Computed values

Compound; Space group; Theory; Maximum theoretical power conversion efficiency (PCE) of a solar absorber layer 30 nm thick [%]
Ti2Ir2ZnSn2; R3m; r2SCAN with independent particles and HSE06's gap; 16.8